First-principles data

compound  symmetry  case  functional  remark  migration barrier (in all three dimensions) [eV]  top of the highest hop in which the guest moves (above the lowest guest-vacancy pair) [eV]
titanium(IV) carbide  Fm-3m, no. 225  Os diffusion by exchange with a vacancy, replacing carbon, with a carbon-site vacancy as its partner  DFT-r2SCAN  not checked against measurements; an upper bound; activation energies built on it missed their lab check  2.02  0.89
ScAl  Pm-3m, no. 221  Sn diffusion by exchange with a vacancy, starting from Sn_Sc + V_Sc, lowest-energy pair with Sn moved to the Al site  RPBE on r2SCAN geometries  not checked against measurements; the whole cell distorts, so it may depend on the cell's size; an upper bound; activation energies built on it missed their lab check  1.33  1.21